ωB97M-V//ωB97X-D3(BJ) predicts that the gas-phase dissociation InCl2(OEt)⁺ → InCl(OEt) + Cl⁺ (remark: not checked against measurements; the ion is at best metastable) has an energy change on dissociation at 0 K of 7.40 eV.
r2SCAN+rVV10 gives a substrate-free HfO2 film with a thickness of 4 cation layers, cut parallel to the (001) plane of the polar Pca21 crystal (polar axis c, with 2 H2O taken up on each face and 1 × (H⁺ taken off on the positive face and H⁺ added on the negative face) per 26 Å² cell) (remark: not checked against measurements) an E_surf (mean of both faces, relative to the crystal and free H2O at 0 K) of -0.18 J m-2, an energy above the monoclinic bulk (space group P21/c), with H2O referenced to the free molecule at 0 K of -30.1 meV per cation and a ΔE_bulk of the parent phase relative to the m-phase (P21/c) of 44.8 meV per cation.